Calculated properties

Task: estimate the r²SCAN+U result for orthorhombic RbNiO₂ (Pna2₁).
Answer: largest altermagnetic splitting 0.11 eV, mean altermagnetic splitting 0.014 eV and lead of the best altermagnetic order over the best other 45.8 meV per magnetic atom

Task: estimate the r²SCAN+U result for orthorhombic KFeCl₃ (Pnma).
Answer: largest altermagnetic splitting 0.02 eV, mean altermagnetic splitting 0.001 eV and lead of the best altermagnetic order over the best other 0.0 meV per magnetic atom

Task: estimate the r²SCAN result for tetragonal Mn₂GeSe₄ (I4̄2m).
Answer: largest altermagnetic splitting 0.27 eV and lead of the best altermagnetic order over the best other 5.8 meV per magnetic atom

Task: estimate the r²SCAN+U result for monoclinic TlCrCl₃ (Cc).
Answer: largest altermagnetic splitting 0.20 eV, mean altermagnetic splitting 0.064 eV and lead of the best altermagnetic order over the best other 12.9 meV per magnetic atom

Q: What does r²SCAN+U give for Ni2PdO4 (Cmmm)?
A: The largest altermagnetic splitting is 0.57 eV, the mean altermagnetic splitting is 0.092 eV and the lead of the best altermagnetic order over the best other is 0.6 meV per magnetic atom.

Q: What does r²SCAN+U give for orthorhombic Ni₅Nb₂O₁₀ (Cmmm)?
A: The largest altermagnetic splitting is 0.06 eV, the mean altermagnetic splitting is 0.011 eV and the lead of the best altermagnetic order over the best other is 11.1 meV per magnetic atom.

Q: What does r²SCAN+U give for rhombohedral scandium chromite (R3c)?
A: The largest altermagnetic splitting is 0.14 eV and the lead of the best altermagnetic order over the best other is 0.0 meV per magnetic atom.

Task: estimate the r²SCAN+U+rVV10 result for FeBr3 (Pnnm).
Answer: largest altermagnetic splitting 0.19 eV, mean altermagnetic splitting 0.040 eV and lead of the best altermagnetic order over the best other 5.7 meV per magnetic atom